compound  case  functional  remark  result
amorphous Ga-Zn-O with Ga:Zn = 5:1  O atom (bonded to 3 Ga at 1.83 to 1.95 Å) (the 3rd highest in coupling of 3 such), quenched structure 4, no defects  LAK on r²SCAN geometries  such values missed their lab check; a learned potential made the glass  C_Q(¹⁷O) 3.70 MHz
In-Ga-Zn oxide (amorphous, 1:3:6 metal atomic ratio)  O atom (bonded to 3 Ga; 3.06 Å from the defect) at an O vacancy (charge +2; the missing O was bonded to 1 Ga and 3 Zn; nearest metals Ga at 2.0 Å, Zn at 2.1 Å, Zn at 2.7 Å, Zn at 2.8 Å and Ga at 3.4 Å)  LAK on r²SCAN geometries  such values missed their lab check; a learned potential made the glass  C_Q(¹⁷O) 3.79 MHz
amorphous In-Ga-O with In:Ga = 1:1  O atom (bonded to 1 In and 2 Ga; 2.52 Å from the defect) at an O vacancy (charge +2; the missing O was bonded to 1 In and 2 Ga; nearest metals Ga at 2.2 Å, Ga at 2.3 Å, In at 2.5 Å, Ga at 2.8 Å and Ga at 3.6 Å)  LAK on r²SCAN geometries  such values missed their lab check; a learned potential made the glass  C_Q(¹⁷O) 6.24 MHz
amorphous In-Ga-Zn oxide (In:Ga:Zn = 1:4:1)  O atom (bonded to 1 In, 1 Ga and 1 Zn at 1.84 to 2.04 Å), defect-free, quenched sample 4  LAK on r²SCAN geometries  such values missed their lab check; a learned potential made the glass  C_Q(¹⁷O) 5.34 MHz
In-Ga-Zn oxide (amorphous, 4:1:1 metal atomic ratio)  O atom (bonded to 2 In, 1 Ga and 1 Zn at 1.87 to 2.15 Å), quenched structure 5, no defects  LAK on r²SCAN geometries  such values missed their lab check; a learned potential made the glass  C_Q(¹⁷O) 3.11 MHz
amorphous In-Ga oxide (In:Ga = 1:5)  O atom (bonded to 3 Ga; 2.55 Å from the defect) at an O vacancy holding one H (charge +1; as H on metal; the missing O was bonded to 1 In and 2 Ga; nearest metals Ga at 1.7 Å, In at 2.2 Å, Ga at 2.8 Å, Ga at 3.0 Å and Ga at 3.3 Å)  HSE06 on r²SCAN geometries  such values missed their lab check; a learned potential made the glass; includes a lasting rearrangement of the glass  C_Q(¹⁷O) 4.72 MHz
Ga2O3 in the amorphous phase  O atom (bonded to 3 Ga; 3.80 Å from the defect) at an O vacancy (charge +2; the missing O was bonded to 4 Ga; nearest metals Ga at 2.0 Å, Ga at 2.1 Å, Ga at 2.5 Å, Ga at 2.7 Å and Ga at 3.1 Å)  LAK on r²SCAN geometries  such values missed their lab check; a learned potential made the glass  C_Q(¹⁷O) 6.26 MHz
amorphous In-Ga-Zn oxide (In:Ga:Zn = 5:1:6)  O atom (bonded to 2 In and 2 Zn; 3.82 Å from the defect) at interstitial H (charge -1; as a hydroxyl; nearest metals In at 2.7 Å, Zn at 2.7 Å, Ga at 2.8 Å, Zn at 2.8 Å and Zn at 3.3 Å)  LAK on r²SCAN geometries  such values missed their lab check; a learned potential made the glass; it may ionize in a larger cell; metals trap two of the electrons, and in HSE06 such forms are almost never as stable as charge +1  C_Q(¹⁷O) -2.04 MHz
amorphous In-Zn-O with In:Zn = 1:3  O atom (bonded to 2 In and 1 Zn at 1.97 to 2.13 Å), quenched structure 6, no defects  r²SCAN with semicore states  such values missed their lab check; a learned potential made the glass  C_Q(¹⁷O) 2.87 MHz
InGaZnO4 in the amorphous phase  O atom (neighbours Ga at 1.83 Å (which has 4 O), Zn at 2.01 Å (4 O), In at 2.11 Å (4 O); 2.61 Å from the defect) at an O vacancy holding one H (charge -1; as H on metal; the missing O was bonded to 1 In, 1 Ga and 1 Zn; nearest metals Ga at 1.7 Å, Zn at 1.7 Å, In at 2.4 Å, Ga at 2.6 Å and In at 2.9 Å)  HSE06 on r²SCAN geometries  such values missed their lab check; a learned potential made the glass; it may ionize in a larger cell; metals trap two of the electrons, and in HSE06 such forms are almost never as stable as charge +1  C_Q(¹⁷O) 4.98 MHz; EFG asymmetry parameter η 0.35
amorphous Ga-Zn-O with Ga:Zn = 2:1  O atom (bonded to 3 Ga at 1.84 to 2.22 Å), quenched structure 3, no defects  r²SCAN with semicore states  such values missed their lab check; a learned potential made the glass  C_Q(¹⁷O) 5.75 MHz
amorphous In-Zn oxide (In:Zn = 5:1)  O atom (bonded to 3 In; 3.01 Å from the defect) at an O vacancy holding one H (charge -1; as H on metal; the missing O was bonded to 3 In; nearest metals In at 1.7 Å, In at 1.9 Å, In at 2.3 Å, Zn at 3.0 Å and In at 3.8 Å)  r2SCAN  such values missed their lab check; a learned potential made the glass; it may ionize in a larger cell; metals trap two of the electrons, and in HSE06 such forms are almost never as stable as charge +1  C_Q(¹⁷O) 4.03 MHz; EFG asymmetry parameter η 0.38